Crystal & Space group & Functional & Remark & net magnetic moment μ [μB per atom] \\
\hline
NaCr2F6 & Pmn21 & DFT-r2SCAN & - & 0.78 \\
Sc2Ti3C5 & No. 12 & DFT-PBE & - & 0.00 \\
Ti3Fe3BeSi2 & No. 189 & DFT-PBE & - & 0.02 \\
Bi2B2O3Te3 & No. 150 & r²SCAN+rVV10 & - & 0.00 \\
LiScAl2 & No. 225 & DFT-PBE & - & 0.00 \\
ScCuSn & No. 216 & DFT-PBE & - & 0.00 \\
NaMnGeO4 & No. 62 & r²SCAN+U+rVV10 & the magnetic order is undecided & 0.57 \\
YBe2F7 & No. 12 & DFT-r2SCAN & - & 0.00 \\
CdSiTe3 & C2/m & r²SCAN+rVV10 & - & 0.00 \\
Zr2TaTe2 & I4/mmm & r²SCAN+rVV10 & - & 0.00 \\
NaTl3Te4 & No. 97 & DFT-HSE06 & - & 0.00 \\
perovskite-type LaRh3B & - & DFT-PBE & - & 0.00 \\
KCd3InO5 & No. 10 & DFT-r2SCAN & - & 0.00 \\
YMnCu & No. 74 & DFT-r2SCAN & - & 0.00 \\
Pt3Th2Cl14 & No. 12 & DFT-PBE & - & 0.00 \\
CaLaFeO4 & No. 107 & r²SCAN+U & - & 0.00 \\